Computed values

crystal & system & theory & remark & result \\
\hline
Ti_Ga-H complex near the a-HfO$_{2}$/a-InGa$_{3}$Zn$_{2}$O$_{8}$ interface & 3.0 angstroms inside the InGa$_{3}$Zn$_{2}$O$_{8}$ (amorphous) from interface 1 & r2SCAN & one site in one model; includes a wider rearrangement of the stack; not checked against measurements & binding energy of H relative to a free H atom (positive if bound), Fermi level at the VBM of amorphous InGa$_{3}$Zn$_{2}$O$_{8}$ 4.95 eV; binding energy with respect to atomic H (positive = exothermic binding) at E$_{F}$ = E$_{V}$ + E$_{g}$/2 of amorphous InGa$_{3}$Zn$_{2}$O$_{8}$ 4.09 eV; binding energy E$_{b}$ referenced to an isolated H atom, positive for a bound state, for the Fermi level at the conduction band minimum of amorphous InGa$_{3}$Zn$_{2}$O$_{8}$ 3.24 eV \\
oxygen vacancy with incorporated hydrogen near the interface between amorphous HfO$_{2}$ and the amorphous InGaZn$_{4}$O$_{7}$ beneath it & 1.8 angstroms inside the InGaZn$_{4}$O$_{7}$ (amorphous) from interface 1 & HSE06 & one site in one model; a lower structure may be missing; the passivant doesn't stay bonded at the defect; includes a wider rearrangement of the stack; not checked against measurements & E$_{b}$(H) at constant q = +2 (vs. free H atom, E$_{b}$ > 0 means bound) 2.33 eV \\
Sn on In's site with added H near the interface of amorphous Al2O3 on bixbyite In2O3(001) & 0.9 Å into the bixbyite In2O3 from interface 1 & HISS & one site in one model; not checked against measurements & binding energy with respect to free atomic hydrogen (positive if bound) for E$_{F}$ at the valence band edge of bixbyite-type In$_{2}$O$_{3}$ 5.74 eV; energy cost of removing the bound H as a free atom with E$_{F}$ at mid-gap of bixbyite-phase In$_{2}$O$_{3}$ 3.97 eV; hydrogen binding energy referenced to the isolated atom in the n-type limit (Fermi energy at the CBM of bixbyite In$_{2}$O$_{3}$, positive if favorable) 2.19 eV \\
nitrided SiO$_{2}$ layer on Si(001) & Si dangling bond (backed by three Si, a model of the Pb1 centre) with added H near the interface, at a depth of 0.6 Å in the Si from interface 2 & r2SCAN & one site in one model; a lower structure may be missing; the same calculation in HSE06 missed its lab check & E$_{b}$(H) at constant q = 0 (vs. free H atom, E$_{b}$ > 0 means bound) 3.52 eV; binding energy relative to an isolated H atom with the Fermi level at the Si valence band maximum (positive = bound) 3.52 eV; energy required to remove H as a free atom with E$_{F}$ at the center of the Si bandgap 3.52 eV; hydrogen binding energy referenced to the free atom for a Fermi level at the silicon conduction band edge (positive when bound) 3.38 eV \\
an O vacancy with added H near the interface of amorphous Al2O3 on amorphous InGa3Zn2O8 & 1.2 Å into the amorphous Al2O3 from interface 1 & HSE06 & one site in one model; a nearby site is lower; a lower state of another sort isn't counted; includes a wider rearrangement of the stack; a lower structure may be missing; the passivant doesn't stay bonded at the defect; its depth differs with its charge; not checked against measurements & binding energy of H relative to a free H atom (positive if bound), Fermi level at the VBM of amorphous InGa$_{3}$Zn$_{2}$O$_{8}$ 5.55 eV; binding energy with respect to atomic H (positive = exothermic binding) at E$_{F}$ = E$_{V}$ + E$_{g}$/2 of amorphous InGa$_{3}$Zn$_{2}$O$_{8}$ 4.11 eV \\
an O vacancy with added H near the interface of amorphous Al2O3 on amorphous InGaZnO4 & 2.0 Å into the amorphous Al2O3 from interface 1 & HSE06 & one site in one model; not checked against measurements & E$_{b}$(H) at constant q = +1 (vs. free H atom, E$_{b}$ > 0 means bound) 3.59 eV \\
Ga vacancy with added H near the interface of amorphous SiO2 on amorphous InGaZnO4 (model 2) & 2.4 angstroms inside the InGaZnO$_{4}$ (amorphous) from interface 1 & HSE06 & one site in one model; includes a wider rearrangement of the stack; not checked against measurements & E$_{b}$(H) at constant q = -2 (vs. free H atom, E$_{b}$ > 0 means bound) 4.82 eV; binding energy of H relative to a free H atom (positive if bound), Fermi level at the VBM of amorphous InGaZnO$_{4}$ 5.56 eV; binding energy with respect to atomic H (positive = exothermic binding) at E$_{F}$ = E$_{V}$ + E$_{g}$/2 of amorphous InGaZnO$_{4}$ 4.24 eV \\
O vacancy with added H near the interface of Al2O3 on GaN(0001) & 0.8 Å deep in a-Al$_{2}$O$_{3}$ on Ga-face GaN (0001), interface 1 & HSE06 & one site in one model; a lower structure may be missing; not checked against measurements & energy cost of removing the bound H as a free atom with E$_{F}$ at mid-gap of GaN 2.89 eV \\
H-decorated Si dangling-bond defect (two Si-Si back bonds, one Si-O back bond) close to the Si(001)-HfO$_{2}$ interface & depth 0.6 Å in the Si, lower (001) face against HfO$_{2}$, interface 2 & r2SCAN & one site in one model; a lower structure may be missing; the same calculation in HSE06 missed its lab check & E$_{b}$(H) at constant q = 0 (vs. free H atom, E$_{b}$ > 0 means bound) 3.61 eV; binding energy relative to an isolated H atom with the Fermi level at the Si valence band maximum (positive = bound) 3.60 eV; energy required to remove H as a free atom with E$_{F}$ at the center of the Si bandgap 3.61 eV; hydrogen binding energy referenced to the free atom for a Fermi level at the silicon conduction band edge (positive when bound) 3.60 eV \\
complex of added H and an O dangling bond (two Hf nearest neighbors) in the vicinity of the a-HfO$_{2}$/single-layer WS$_{2}$ interface & 1.2 angstroms inside the HfO$_{2}$ (amorphous) from interface 1 & r2SCAN+rVV10 & one site in one model; a lower structure may be missing; not checked against measurements & E$_{b}$(H) at constant q = 0 (vs. free H atom, E$_{b}$ > 0 means bound) 4.99 eV; binding energy (positive if bound) relative to a free H atom (Fermi level at the VBM of monolayer WS2) 4.77 eV; binding energy (positive if bound) relative to a free H atom (Fermi level at mid-gap of monolayer WS2) 3.92 eV; binding energy (positive if bound) relative to a free H atom (Fermi level at the CBM of monolayer WS2) 3.06 eV \\
Ge_Zn-H complex near the a-Al$_{2}$O$_{3}$/a-InGaZn$_{4}$O$_{7}$ interface & 2.3 angstroms inside the InGaZn$_{4}$O$_{7}$ (amorphous) from interface 1 & HISS & one site in one model; its depth differs with its charge; not checked against measurements & binding energy of H relative to a free H atom (positive if bound), Fermi level at the VBM of amorphous InGaZn$_{4}$O$_{7}$ 4.70 eV; binding energy with respect to atomic H (positive = exothermic binding) at E$_{F}$ = E$_{V}$ + E$_{g}$/2 of amorphous InGaZn$_{4}$O$_{7}$ 3.00 eV \\
an O vacancy with added H near the interface of amorphous HfO2 on amorphous SiO2 & 0.3 Å into the amorphous HfO2 from interface 1 & r2SCAN & one site in one model; not checked against measurements & E$_{b}$(H) at constant q = +1 (vs. free H atom, E$_{b}$ > 0 means bound) 4.08 eV; E$_{b}$(H) at constant q = 0 (vs. free H atom, E$_{b}$ > 0 means bound) 1.85 eV \\
Ga dangling bond (backed by three N) with added H near the interface of SiO2 on the polar faces of GaN & SiO$_{2}$/GaN interface 1, gallium-polar (0001) orientation of the GaN, 0.7 Å into the GaN & HSE06 & one site in one model; a lower structure may be missing; the passivant doesn't stay bonded at the defect; the defect moves or rebonds away from this site; not checked against measurements & E$_{b}$(H) at constant q = +1 (vs. free H atom, E$_{b}$ > 0 means bound) 1.10 eV \\
W_In-H complex near the a-HfO$_{2}$/a-In$_{3}$GaZn$_{2}$O$_{8}$ interface & 6.6 angstroms inside the In$_{3}$GaZn$_{2}$O$_{8}$ (amorphous) from interface 1 & HSE06 & one site in one model; not checked against measurements & E$_{b}$(H) at constant q = +3 (vs. free H atom, E$_{b}$ > 0 means bound) 2.53 eV; binding energy of H relative to a free H atom (positive if bound), Fermi level at the VBM of amorphous In$_{3}$GaZn$_{2}$O$_{8}$ 4.91 eV; binding energy with respect to atomic H (positive = exothermic binding) at E$_{F}$ = E$_{V}$ + E$_{g}$/2 of amorphous In$_{3}$GaZn$_{2}$O$_{8}$ 3.78 eV; binding energy E$_{b}$ referenced to an isolated H atom, positive for a bound state, for the Fermi level at the conduction band minimum of amorphous In$_{3}$GaZn$_{2}$O$_{8}$ 2.65 eV \\
an O dangling bond (backed by two Al) with added H near the interface of amorphous Al2O3 on monolayer WSe2 & 1.5 Å into the amorphous Al2O3 from interface 1 & HSE06+D3(BJ) & one site in one model; a lower structure may be missing; not checked against measurements & binding energy (positive if bound) relative to a free H atom (Fermi level at the VBM of monolayer WSe2) 3.71 eV; binding energy (positive if bound) relative to a free H atom (Fermi level at mid-gap of monolayer WSe2) 2.83 eV; binding energy (positive if bound) relative to a free H atom (Fermi level at the CBM of monolayer WSe2) 1.96 eV \\
vacant O site with H introduced at the defect near the boundary between Si$_{4}$O$_{5}$N$_{2}$ and (001)-oriented Si & 0.3 angstroms inside the Si$_{4}$O$_{5}$N$_{2}$ (amorphous) from interface 1 & r2SCAN & one site in one model; its depth differs with its charge; not checked against measurements & hydrogen binding energy referenced to the free atom for a Fermi level at the silicon conduction band edge (positive when bound) 1.98 eV \\
a Si dangling bond (backed by two Ge and one O) with added H near the interface of HfO2/SiO2 on Si0.75Ge0.25(001) strained to Si & 0.4 Å into the Si0.75Ge0.25 from interface 4, the lower (001) face of Si0.75Ge0.25 against SiO2 & HSE06 & one site in one model; a lower structure may be missing; this method missed its lab check & E$_{b}$(H) at constant q = 0 (vs. free H atom, E$_{b}$ > 0 means bound) 3.64 eV; binding energy of H in the p-type limit (E$_{F}$ at the Si$_{0.75}$Ge$_{0.25}$ VBM, free-atom reference, positive if bound) 3.64 eV; energy cost of removing the bound H as a free atom with E$_{F}$ at mid-gap of Si$_{0.75}$Ge$_{0.25}$ 3.64 eV; energy gain on capture of a neutral H atom from vacuum (Fermi level at the Si$_{0.75}$Ge$_{0.25}$ conduction-band minimum, positive if exothermic) 3.43 eV \\
an O vacancy with added H near the interface of SiO2 on 4H-SiC(11-20) & 0.6 Å into the amorphous SiO2 from interface 1 & HISS & one site in one model; the passivant doesn't stay bonded at the defect; not checked against measurements & E$_{b}$(H) at constant q = +2 (vs. free H atom, E$_{b}$ > 0 means bound) 2.66 eV; E$_{b}$(H) at constant q = +1 (vs. free H atom, E$_{b}$ > 0 means bound) 3.62 eV; E$_{b}$(H) at constant q = 0 (vs. free H atom, E$_{b}$ > 0 means bound) 1.98 eV; BE vs. free H atom (E$_{F}$ at 4H-SiC VB edge, positive = bound) 3.29 eV; H binding energy relative to the gas-phase atom (positive when bound, E$_{F}$ midway between the VBM and CBM of 4H-SiC) 2.11 eV; H binding energy E$_{b}$ (free-atom reference, positive if bound, E$_{F}$ at the 4H-SiC CBM) 3.55 eV \\
complex of added H and an O dangling bond (two Hf nearest neighbors) in the vicinity of the a-HfO$_{2}$/single-layer WSe$_{2}$ interface & 1.4 angstroms inside the HfO$_{2}$ (amorphous) from interface 2 & HISS & one site in one model; a lower structure may be missing; not checked against measurements & binding energy (positive if bound) relative to a free H atom (Fermi level at the VBM of monolayer WSe2) 3.83 eV; binding energy (positive if bound) relative to a free H atom (Fermi level at mid-gap of monolayer WSe2) 2.92 eV; binding energy (positive if bound) relative to a free H atom (Fermi level at the CBM of monolayer WSe2) 2.01 eV \\
Hf_Ga-H complex near the a-HfO$_{2}$/a-InGaZnO$_{4}$ interface & 2.9 angstroms inside the InGaZnO$_{4}$ (amorphous) from interface 1 & r2SCAN & one site in one model; not checked against measurements & binding energy of H relative to a free H atom (positive if bound), Fermi level at the VBM of amorphous InGaZnO$_{4}$ 4.43 eV; binding energy with respect to atomic H (positive = exothermic binding) at E$_{F}$ = E$_{V}$ + E$_{g}$/2 of amorphous InGaZnO$_{4}$ 3.67 eV; binding energy E$_{b}$ referenced to an isolated H atom, positive for a bound state, for the Fermi level at the conduction band minimum of amorphous InGaZnO$_{4}$ 2.92 eV \\
As dangling bond (backed by one Al, one Ga and one In) with added H near the interface of Al2O3 on As-terminated In0.5Ga0.5As(001) & bottom As-terminated (001) In$_{0.5}$Ga$_{0.5}$As/Al$_{2}$O$_{3}$ interface #2, site 0.8 Å into In$_{0.5}$Ga$_{0.5}$As & HSE06 & one site in one model; the carrier is trapped on other atoms nearby; a lower structure may be missing; not checked against measurements & E$_{b}$(H) at constant q = 0 (vs. free H atom, E$_{b}$ > 0 means bound) 2.66 eV \\
Ge dangling bond (backed by three O) with added H near the interface of nitrided GeO2 on Ge(001) & 5.1 angstroms inside the GeO$_{2}$ (amorphous) from interface 1 & r2SCAN & one site in one model; a lower structure may be missing; not checked against measurements & E$_{b}$(H) at constant q = 0 (vs. free H atom, E$_{b}$ > 0 means bound) 3.58 eV; hydrogen binding energy referenced to the free atom for a Fermi level at the germanium conduction band edge (positive when bound) 3.47 eV \\
oxygen vacancy with incorporated hydrogen near the interface between amorphous Al$_{2}$O$_{3}$ and the amorphous In$_{3}$GaZn$_{2}$O$_{8}$ beneath it & 0.4 angstroms inside the Al$_{2}$O$_{3}$ (amorphous) from interface 2 & r2SCAN & one site in one model; a nearby site is lower; a lower state of another sort isn't counted; includes a wider rearrangement of the stack; a lower structure may be missing; the passivant doesn't stay bonded at the defect; not checked against measurements & E$_{b}$(H) at constant q = +2 (vs. free H atom, E$_{b}$ > 0 means bound) 1.54 eV \\
regular Sn-Al bond with added H near the interface of amorphous Al2O3 on SnO(001) & within SnO, 0.7 Å from interface no. 1 & r2SCAN+rVV10 & one site in one model; the passivant doesn't stay bonded at the defect; the defect moves or rebonds away from this site; not checked against measurements & binding energy of H in the p-type limit (E$_{F}$ at the SnO VBM, free-atom reference, positive if bound) 2.06 eV; energy cost of removing the bound H as a free atom with E$_{F}$ at mid-gap of SnO 2.06 eV; energy gain on capture of a neutral H atom from vacuum (Fermi level at the SnO conduction-band minimum, positive if exothermic) 2.06 eV \\